First-principles data

compound & space group & system & method & remark & result \\
\hline
gas-phase dissociation MgH(NEt2)⁺ → Mg(NEt2)⁺ (rearranged) + H & - & - & ωB97M-V//ωB97X-D3(BJ) & not checked against measurements & ΔE of dissociation at 0 K 2.50 eV \\
α-cristobalite SiO2(101) with 4.9 single silanols per nm² & - & band of the O-H stretch of weakly hydrogen-bonded OH bonded to Si (the lower in wavenumber of 2 such; one mode per cell) at the reacting site before the step O-SiMe3* + ZrCl4 → O-ZrCl3* + SiMe3Cl (earlier: SiMe3(NMe2) binds at O-H and loses NMe2 as HNMe2), 1.6 nm² cell & DFT (PBEsol) & not checked against measurements & IR intensity per cell with the field normal to the surface 11 km/mol \\
Ta5N6 & P63/mcm & Mn on N's site & RPBE on r²SCAN geometries & not checked against measurements; a structure wasn't relaxed in its final electronic state; the lone guest isn't fully relaxed & dissolution energy of Mn with bulk Mn and N$_2$ as reference states 3.41 eV \\
magnesium oxide & - & Zr on the Mg site, net spin 0 μB at charge +2 and 1 μB at charge +1 & hybrid DFT (HSE06) & such energies were too low in their lab check & E$_{em}$^vert (e⁻ capture, initial q = +2) 0.34 eV; optical ionization energy (vertical) for electron detrapping from charge +1 2.90 eV; vertical emission energy for radiative capture of a hole by the defect in charge state +1 3.64 eV; vertical excitation energy from the VBM to the defect level, initial charge state +2 6.20 eV \\
α-quartz germanium dioxide & - & Al-F pair ($\mathrm{Al_{Ge}}$–$\mathrm{F_{O}}$), in its lowest form at each charge & HSEsol & not checked against measurements & lowest principal value of the force dipole tensor at defect charge q = 0 (positive when it dilates the crystal) -0.7 eV; second-largest principal component of the elastic dipole tensor for charge state 0 (positive if the defect expands the lattice) 0.6 eV; largest principal value of the elastic dipole tensor in charge state 0 (positive for lattice expansion) 3.1 eV \\
5-layer MoSe$_2$ stack with AbA CaC AbA BcB CaC stacking & - & sites lettered from the bottom, anions in capitals & rev-vdW-DF2 & not checked against measurements; sensitive to the choice of valence shells & vdW gap d$_{vdW}$ between layers 1 and 2 from the bottom (atomic plane to atomic plane) 3.156 angstrom; vdW gap d$_{vdW}$ between layers 2 and 3 from the bottom (atomic plane to atomic plane) 3.156 angstrom; vdW gap d$_{vdW}$ between layers 3 and 4 from the bottom (atomic plane to atomic plane) 3.155 angstrom; vdW gap d$_{vdW}$ between layers 4 and 5 from the bottom (atomic plane to atomic plane) 3.155 angstrom \\
reaction Zr(CH3)CpCl2* → ZrCpCl2* + CH3* on Al-terminated D023-ZrAl3(110) & - & - & rev-vdW-DF2 & this method puts whole depositions too far uphill & energy change of the surface reaction, each species adsorbed on its own -0.49 eV \\
tetragonal iridium oxide & P4$_2$/mnm & vacancy-mediated Re diffusion, on Ir's site, paired with a vacancy of Ir & DFT (r2SCAN) & not checked against measurements & solute–vacancy binding energy (positive = attractive) 1.61 eV \\
h-boron nitride & - & C-vacancy pair ($\mathrm{C_{B}}$–$\mathrm{V_{N}}$), at the measured lattice, charge -2 & DFT (r2SCAN) & - & B QTAIM charge (single atom, 2.5 Å from the defect centre, lower-valued of 2 site types there) 2.17 e; net Bader charge of one boron atom located 2.5 Å from the center of the defect, for the higher-valued of 2 kinds of site there 2.24 e; N Bader charge (one atom, 2.7 Å from the defect center) -2.22 e; N Bader charge (one atom, 2.9 Å from the defect center) -2.20 e; B Bader charge (one atom, 3.0 Å from the defect center) 2.08 e; B Bader charge (one atom, 3.2 Å from the defect center) 2.19 e \\
β-ZrF$_4$(100) slab with one ZrF$_4$ unit added & - & reaction Zr* + 4 F* + N2H4(g) → ZrF4(N2H4)(g) at the added Zr atom (originally bonded to 6 F), 1.54 nm² cell & r²SCAN+rVV10 & not checked against measurements & overall reaction energy per removed atom 0.92 eV \\
reaction Ru(acac)2(CO)2* → Ru(acac)2(CO)* + CO* on Al-terminated RuAl(100) precovered with 4.3 C2H5 per nm² & - & 1.61 nm² cell, acac: acetylacetonate & optB88-vdW//rev-vdW-DF2 & the same calculation in rev-vdW-DF2 missed its lab check on clean surfaces' barriers; it binds differently on the clean surface & ΔE$_{TS}$ relative to the clean surface (gas-phase reference for both) 2.66 eV \\
MoO$_2$Br$_2$(ads) on Si-precovered Mo(321) with an Si areal density of 5.4 × 10^14 cm⁻² & - & 1.11 nm² cell & RPBE//rev-vdW-DF2 & the same calculation in rev-vdW-DF2 missed its lab check on clean surfaces; it may split as it lands; an adsorbed state may be short-lived & ΔΔE_ads vs. clean surface (positive = weaker binding) 2.46 eV \\